When zirconium incorporated on the yttrium sublattice in Y2Rh3PdGa4 (No. 21) (sublattice concentration 1/6) is calculated with r²SCAN, the ΔE_sub is 1.23 eV.

We ran GGA-PBEsol on silver incorporated on the calcium sublattice in CaGe2O5 (No. 55) (sublattice concentration 1/4) and found that its ΔE_sub is 7.87 eV.